DFT results

According to optB88-vdW//rev-vdW-DF2, Ir(PF3)4 on O-precovered Ir(111) (5.0 O/nm²) (1.61 nm² cell) (remark: the same calculation in rev-vdW-DF2 missed its lab check on clean surfaces; a pose with a barely broken bond is lower; an adsorbed state may be short-lived) has a ΔE_form (ref. Ir(s), HF(g), PH3(g), H2(g)) of -8.31 eV and a coverage-induced change in adsorption energy from the clean surface (positive if weaker) of 1.08 eV.
According to r2SCAN+rVV10//rev-vdW-DF2, NiCpN adsorbed on Al-terminated NiAl(100) (remark: the same calculation in rev-vdW-DF2 missed its lab check) has a ΔE_form (ref. Ni(s), CH4(g), NH3(g), H2(g)) of 4.96 eV.
At the r2SCAN+rVV10//rev-vdW-DF2 level, SiH3SiHSiH3 adsorbed on Si-terminated tetragonal MoSi2(112) precovered with 4.0 N(CH3)2 per nm² (1.24 nm² cell) (remark: the same calculation in rev-vdW-DF2 missed its lab check on clean surfaces) shows a formation energy relative to SiH4(g) and H2(g) of -0.05 eV and a coverage-induced change in adsorption energy from the clean surface (positive if weaker) of 1.04 eV.
According to RPBE//rev-vdW-DF2, CH3CH adsorbed on Al-terminated D023-ZrAl3(110) (remark: the same calculation in rev-vdW-DF2 missed its lab check) has a formation energy relative to CH4(g) and H2(g) of 1.67 eV.
At the HISS level, a vacancy on the Ga site near the interface of SiO2 on both polar surfaces of Al0.25Ga0.75N (5.8 Å into the Al0.25Ga0.75N from interface 1, the metal face, (0001), of Al0.25Ga0.75N against SiO2, at a site bonded to 4 N, Fermi level at the VBM of Al0.25Ga0.75N, against α-Ga) (remark: one site in one model; not converged with the cell's size; an unsure charge correction; a hybrid's energy for a metal is a doubtful reference; not checked against measurements) shows a ΔEf, charge state -2 of 12.20 eV and a ΔEf, charge state -3 of 14.96 eV.
At the optB88-vdW//rev-vdW-DF2 level, PCH3 adsorbed on Al/Cu-terminated η2-CuAl(001) (axes b < c < a) (remark: the same calculation in rev-vdW-DF2 missed its lab check) shows an energy of formation from CH4(g), PH3(g) and H2(g) of -0.75 eV.
According to HISS, Ga-on-Al substitution close to the Al2O3/Al0.25Ga0.75N(0001) heterointerface (3.1 Å into the amorphous Al2O3 from interface 2, the N face, (000-1), of Al0.25Ga0.75N against Al2O3, at a site bonded to 4 O, Fermi level at the VBM of Al0.25Ga0.75N, against α-Ga and fcc Al) (remark: one site in one model; a hybrid's energy for a metal is a doubtful reference; not checked against measurements) has a ΔEf, charge state 0 of 3.29 eV.
According to r²SCAN, substitutional N on the O site in amorphous In-Ga-O (In:Ga = 1:5) (mean over sites, Fermi level at the conduction band minimum, against ½N2 and ½O2) (remark: a learned potential made the glass; not checked against measurements, and a related check on crystals missed) has a ΔEf (charge +1) of 5.68 eV and a ΔEf (charge -1) of 3.69 eV.
At the HSE06 level, a-La2O3/a-SiO2 interface with a nearby oxygen vacancy (1.6 Å into the amorphous SiO2 from interface 1, at a site bonded to 2 Si, Fermi level at the VBM of amorphous La2O3, against O2 molecules) (remark: one site in one model; the defect moves or rebonds away from this site; not converged with the cell's size; not checked against measurements) shows a ΔEf, charge state +2 of 0.46 eV.
According to RPBE//rev-vdW-DF2, SiH2Cl adsorbed on Si-terminated MnP-type RhSi(011) (axes b < a < c) precovered with 8.8 Cl per nm² (1.58 nm² cell) (remark: the same calculation in rev-vdW-DF2 missed its lab check on clean surfaces; the layer rearranges into a higher form than its reference, and a lower one may exist; an adsorbed state may be short-lived) has an energy of formation from SiH4(g), HCl(g) and H2(g) of 0.12 eV and a coverage-induced change in adsorption energy from the clean surface (positive if weaker) of 1.47 eV.
According to HSE06, interstitial O near the interface of Al2O3 on cation-terminated In0.5Ga0.5As(001) (0.7 Å into the In0.5Ga0.5As from interface 2, the lower cation-terminated (001) face of In0.5Ga0.5As against Al2O3, bonded to 1 As + 1 In at charge +2, bonded to 1 Al + 1 Ga + 1 In at charge -2, Fermi level at the VBM of In0.5Ga0.5As, against O2 molecules) (remark: one site in one model; not checked against measurements) has a ΔEf, charge state +2 of -0.22 eV, a ΔEf, charge state +1 of -0.75 eV and a ΔEf, charge state 0 of -1.20 eV.
At the HSE06 level, oxygen vacancy near the Al2SiO5/GaN(0001) interface (3.3 Å into the amorphous Al2SiO5 from interface 2, the N face, (000-1), of GaN against Al2SiO5, at a site bonded to 1 Al + 1 Si, Fermi level at the VBM of GaN, against O2 molecules) (remark: one site in one model; a nearby site is lower; a lower state of another sort isn't counted; includes a wider rearrangement of the stack; a lower structure may be missing; not checked against measurements) shows a ΔEf, charge state +2 of 0.44 eV.
At the r²SCAN level, Hf_Ga defect near the interface between amorphous HfO2 and the amorphous InGaZnO4 beneath it (2.9 Å into the amorphous InGaZnO4 from interface 1, at a site bonded to 4 O, Fermi level at the VBM of amorphous InGaZnO4, against hcp Hf and α-Ga) (remark: one site in one model; not checked against measurements) shows a ΔEf, charge state +1 of -6.47 eV.
At the r²SCAN level, interstitial In near the a-SiO2/a-InGaZnO4 interface (model 2) (2.3 Å into the amorphous InGaZnO4 from interface 1, bonded to 4 O at charge +3, Fermi level at the VBM of amorphous InGaZnO4, against tetragonal In) (remark: one site in one model; includes a wider rearrangement of the stack; the defect moves or rebonds away from this site; not converged with the cell's size; an unsure charge correction; not checked against measurements) shows a ΔEf, charge state +3 of -4.86 eV.
At the rev-vdW-DF2 level, CHOH adsorbed on Ru(10-15) precovered with 8.9 CO per nm² (1.35 nm² cell) (remark: this method missed its lab check on clean surfaces; the search may have missed a lower arrangement of the layer) shows an energy of formation from CH4(g), H2O(g) and H2(g) of 1.27 eV and a coverage-induced change in adsorption energy from the clean surface (positive if weaker) of 0.42 eV.
According to rev-vdW-DF2, AlH2(N(CH3)3) adsorbed on Al-terminated Ni2Al3(10-11) (remark: this method missed its lab check) has a ΔE_form (ref. Al(s), CH4(g), NH3(g), H2(g)) of 1.04 eV.
At the HSE06 (relaxed in HSE06) level, interstitial O in amorphous Ga-Zn oxide (Ga:Zn = 5:1) (at a site where it rests at charge 0 as a peroxide ion, with O bonded to Ga at 1.98 Å, Zn at 2.02 Å, and O bonded to Ga at 1.89 Å, Zn at 2.06 Å, Fermi level at the conduction band minimum, against ½O2) (remark: a learned potential made the glass; not checked against measurements, and a related check on crystals missed; one site in one model) shows a ΔEf (charge -1) of -0.27 eV and a ΔEf (charge -2) of -2.28 eV.
According to HSE06, oxygen vacancy in 1:1:1 amorphous In-Ga-Mg oxide (In:Ga:Mg cation ratio) (mean over 4 sites with 1 In + 2 Ga + 1 Mg around the O site, Fermi level at the conduction band minimum, against ½O2) (remark: a learned potential made the glass; not checked against measurements) has a ΔEf (charge +2) of 4.42 eV.
According to HSE06 (relaxed in HSE06), substitutional N on the O site in amorphous Ga-Zn-O (Ga:Zn = 2:1) (at an O site originally bonded to Ga at 1.80 Å, Ga at 1.84 Å, Zn at 2.13 Å, Fermi level at the conduction band minimum, against ½N2 and ½O2) (remark: a learned potential made the glass; not checked against measurements, and a related check on crystals missed; one site in one model) has a ΔEf (charge +1) of 5.75 eV and a ΔEf (charge -1) of 3.00 eV.
According to rev-vdW-DF2, SiH2CH3 adsorbed on Si-terminated NbSi2(10-12) precovered with 6.5 Br per nm² (1.53 nm² cell) (remark: this method missed its lab check on clean surfaces; the surface itself rearranges) has an energy of formation from CH4(g), SiH4(g) and H2(g) of 0.01 eV and a coverage-induced change in adsorption energy from the clean surface (positive if weaker) of 0.86 eV.
According to r²SCAN, one extra water molecule, undissociated or as two hydroxyl groups, in amorphous Ga-Zn oxide with Ga:Zn = 1:2 (mean over sites beside voids, Fermi level at the conduction band minimum, against water vapour) (remark: a learned potential made the glass; not checked against measurements, and a related check on crystals missed; without dispersion) has an energy of formation, q = 0, as two hydroxyl groups of -1.40 eV and an E_f at q = 0, intact molecule of -0.98 eV.
According to HSE06, V_Si near the interface in SiO2/4H-SiC model 3, with SiO2 on both polar faces (0.6 Å into the 4H-SiC from interface 1, the Si face, (0001), of 4H-SiC against SiO2, at a site bonded to 3 C + 1 O, Fermi level at the VBM of 4H-SiC, against Si) (remark: one site in one model; the defect moves or rebonds away from this site; includes a wider rearrangement of the stack; its rebonding leaves an atom further out short of a bond; a broken-symmetry spin state; not checked against measurements) has a ΔEf, charge state +1 of 5.30 eV.
According to RPBE//rev-vdW-DF2, atomic Si adsorbed on Ni/Si-terminated NiSi(111) precovered with 2.6 Si per nm² (1.16 nm² cell) (remark: the same calculation in rev-vdW-DF2 missed its lab check on clean surfaces) has a formation energy relative to SiH4(g) and H2(g) of 0.34 eV and a coverage-induced change in adsorption energy from the clean surface (positive if weaker) of 0.82 eV.
At the RPBE//rev-vdW-DF2 level, Al(CH3)2 adsorbed on the CH3-precovered Al-terminated Al3Ti(110) surface (8.6 CH3/nm²) (1.4 nm² cell) (remark: the same calculation in rev-vdW-DF2 missed its lab check on clean surfaces; the layer rearranges into a lower form than its reference; an adsorbed state may be short-lived; the layer is metastable) shows an E_f [reference phases: Al(s), CH4(g), H2(g)] of 4.77 eV and a coverage-induced change in adsorption energy from the clean surface (positive if weaker) of 3.73 eV.